c-C(CH₂CH₃)CH₂CH₂CHCHCH/Ru(0001)
functional: rev-vdW-DF2
remark: this method missed its lab check
adsorption energy (negative if bound): -2.53 eV
formation energy (against CH4(g) and H2(g)): 5.10 eV

MoO2Cl2 adsorbed on Si-terminated tetragonal MoSi2(112) precovered with 12.1 O per nm², 1.24 nm² cell
functional: optB88-vdW//rev-vdW-DF2
remark: the same calculation in rev-vdW-DF2 missed its lab check on clean surfaces; the surface itself rearranges; an adsorbed state may be short-lived; it may split as it lands; the layer has a lower arrangement that the search missed; may include a further rebuilding of the surface
adsorption energy (negative if bound): -1.59 eV

SiCl₄ on GaN(0001) where each top Ga atom carries either OH (three in four) or H₂O (one in four), associative (non-dissociative) adsorption at 0.95 nm⁻²
functional: RPBE-D3//r2SCAN+rVV10
remark: not checked against measurements; partly dissociated, with a bond stretched by over 18%; the slab has an unscreened polarization field; the surface is metastable, as it has a lower form; at best metastable, as a reacted form is lower in r2SCAN+rVV10; a bond of the surface opens
adsorption energy (negative if bound): -0.23 eV

CF adsorbate on a bare germanium (100) substrate, p(2×2) buckled-dimer surface, associative (non-dissociative) adsorption at 0.78 nm⁻²
functional: rev-vdW-DF2//r2SCAN+rVV10
remark: the same calculation in r2SCAN+rVV10 missed its lab check; at best metastable, as a reacted form is lower in r2SCAN+rVV10
adsorption energy (negative if bound): -2.58 eV